* Y4ScTe5 in I4/mmm, tetragonal: r²SCAN+rVV10 cell volume per atom 28.2 Å³/atom
* Sc5GeS5 in C2/m, monoclinic: r2SCAN C11 158 GPa, C12 30.8 GPa, C13 46.4 GPa, C22 205 GPa, C23 32.2 GPa, C33 171 GPa
* alpha-sodium hydroxide: r²SCAN+rVV10 pressure coefficient of the band gap dE_g/dP 145 meV/GPa, calculated change in band gap per unit volumetric strain -4.26 eV, calculated logarithmic volume derivative of the minimum direct bandgap -4.26 eV, bulk modulus −V(∂P/∂V) 29.3 GPa
* V3Fe5 in Cmmm, orthorhombic: r2SCAN color coordinate L* 77, CIELAB a* (+ red, − green) 0.00, b* -2, CIE 1976 a,b chroma 2
* Ba3PdSb2 in Pnma, orthorhombic: r²SCAN+rVV10 mean Ba Bader volume 30.9 Å^3, mean Pd Bader volume 27.3 Å^3, mean Sb Bader volume 47.4 Å^3
* La2Cu3Al5 in Ibam, orthorhombic: r2SCAN V_zz(La) 6.52 ×10²¹ V/m², η_Q(La) 0.00, magnitude of C_Q(La) 32.5 MHz, highest La NQR frequency 6.96 MHz
* RbLiMnCl4 in P2_1/m, monoclinic: r²SCAN+U+rVV10 electron effective mass 5.90 m₀
* C14H10N6 in P-1, triclinic: r²SCAN+rVV10 electron density-of-states effective mass 10 m₀, effective conduction band density of states (300 K) 8.2e+20 per cm³, energy offset of the second conduction band from the first 0.00 eV, m_h* 4.5 m₀, density of states effective mass of holes 8.3 m₀, effective density of states in the valence band at 300 K 6e+20 per cm³
* La2RhSi in Amm2, orthorhombic: r2SCAN La 5d electron count per atom (filled states) 2.1, occupied La 5d band center relative to the Fermi level -1.94 eV, La 4f electron count per atom (filled states) 0.2, occupied La 4f band center relative to the Fermi level -1.50 eV, Rh 4d electron count per atom (filled states) 8.4, occupied Rh 4d band center relative to the Fermi level -2.48 eV
* RbAgLaCl5 in C2/c, monoclinic: HSE06 calculated min. direct gap 4.97 eV, calculated band gap including spin-orbit coupling 4.95 eV, calculated smallest direct gap including spin–orbit coupling (SOC) 4.95 eV
* Cr2Os3Ir3 in Pm, monoclinic: r2SCAN mean Cr Bader volume 8.7 Å^3, mean Os Bader volume 14.8 Å^3, mean Ir Bader volume 15.5 Å^3
* GeS in Fddd: r2SCAN energy separation between the two highest valence bands 0.06 eV